Computed values

| crystal | symmetry | case | functional | result |
|---|---|---|---|---|
| Ag2Al2SeS3 | C2 | point defect Pd(Al) | the study of a defect (r2SCAN, against HSE06's band edges) | defect's formation energy in mid-gap, under the growth that favours it 2.09 eV |
| open-framework Si (Si24) | - | point defect Sb(Si) | the study of a defect (r2SCAN, against HSE06's band edges) | defect's formation energy in mid-gap, under the growth that favours it 0.64 eV; defect's formation energy in mid-gap on its cheapest site, under the growth that favours it 0.64 eV |
| Ru2SeS3 | P21 | Ca on Ru's site | the study of a defect (r2SCAN, against HSE06's band edges) | defect's formation energy in mid-gap, under the growth that favours it 2.98 eV; defect's formation energy in mid-gap on its cheapest site, under the growth that favours it 2.98 eV |
| MgIn2SnAs4 | I-42m | point defect Br(i) | the study of a defect (r2SCAN+rVV10, against HSE06's band edges) | defect's formation energy in mid-gap, under the growth that favours it 2.72 eV; interstitial's formation energy in mid-gap, from its element 0.86 eV |
| Mg2Ge2As3P | C2 | point defect Cu(i) | the study of a defect (r2SCAN, against HSE06's band edges) | defect's formation energy in mid-gap, under the growth that favours it 1.41 eV; interstitial's formation energy in mid-gap, from its element 1.14 eV |
| HoSeBr | Pmmn | point defect Al(i) | the study of a defect (r2SCAN+rVV10, against HSE06's band edges) | defect's formation energy in mid-gap, under the growth that favours it 1.60 eV; interstitial's formation energy in mid-gap, from its element 1.60 eV |
| perovskite BaZrS3 | Pnma | interstitial Na | the study of a defect (r2SCAN, against HSE06's band edges) | defect's formation energy in mid-gap, under the growth that favours it 0.34 eV; mid-gap cost of interstitial Na from its element -0.90 eV |
| ZnIn2SnSb4 | I-42m | point defect F(i) | the study of a defect (r2SCAN, against HSE06's band edges) | defect's formation energy in mid-gap, under the growth that favours it 1.09 eV; interstitial's formation energy in mid-gap, from its element -2.59 eV |
| CuBe2GaTe4 | I-4 | point defect Zn(Ga) | the study of a defect (r2SCAN, against HSE06's band edges) | defect's formation energy in mid-gap, under the growth that favours it -0.13 eV |
| CdZn4Se4S | Imm2 | P on S's site | the study of a defect (r2SCAN, against HSE06's band edges, with one trapped carrier's self-interaction removed) | defect's formation energy in mid-gap, under the growth that favours it 0.62 eV |
| Ba2Bi2O5 | P21/c | point defect Fe(i) | the study of a defect (r2SCAN, against HSE06's band edges) | defect's formation energy in mid-gap, under the growth that favours it 1.86 eV; interstitial's formation energy in mid-gap, from its element 0.74 eV |
| NiSi64 | R-3m | Zn on Si's site | the study of a defect (r2SCAN, against HSE06's band edges) | defect's formation energy in mid-gap, under the growth that favours it 1.25 eV |